First-principles data

NbW6Mo5 (Immm) was studied in DFT (PBEsol), where its cell volume per atom equals 15.7 Å^3/atom.